Computed values

r2SCAN molecular dynamics gives a recoiling F atom in AlF3 (α-AlF3 structure, bonded to 2 Al, 176-atom cell at 0 K, kicked along [0.76 0.24 -1 0.91], 28° from pointing at a bonded neighbour, on a line that passes 0.7 Å from the F atom 5.0 Å ahead) (remark: not checked against measurements) a stored energy E_stored of the relaxed displacement damage from a primary knock-on atom of 46.9 eV of 5.55 eV and a stored energy E_stored of the relaxed displacement damage from a primary knock-on atom of 51.4 eV of 5.65 eV.